Simulation summary

2H-tungsten diselenide (P6₃/mmc, no. 194), Ta at the W position paired with N at the Se position (Ta_{W}–N_{Se}), 2H polytype, at the measured lattice, charge 0, Cs symmetry, local vibrational mode: the 3rd highest of 4
functional: DFT-r2SCAN
harm. freq.: 559 cm⁻¹
harmonic frequency ω with nitrogen-15 substituted for the defect's nitrogen-14 atom: 541 cm⁻¹